{"compound": "baddeleyite-type HfO2", "system": "strontium-for-hafnium substitution, charge -1, spin 1/2, about C1 symmetry, nucleus: Hf with 7 O at 1.97 to 2.30 Å, 2.09 Å from the atom with the most spin", "method": "HSE06", "remark": "this charge is never the stable one", "net spin within the atom's Voronoi cell [electrons]": -0.012, "s-projected spin magnetization within the atom's PAW sphere [electrons]": -0.001, "atomic d spin population ρd (PAW sphere) [electrons]": -0.012}
{"compound": "4H-SiC", "space_group": "P63mc", "system": "defect pair of a nitrogen interstitial defect and a titanium-for-silicon substitution, 4H polytype, charge 0, spin 1/2, on the quasi-cubic site of Si, about Cs symmetry, nucleus: C with 4 Si at 1.85 to 1.90 Å, 3.93 Å from the atom with the most spin, mean of 2 alike", "method": "r2SCAN on HSE06 geometries", "net spin within the atom's Voronoi cell [electrons]": 0.025}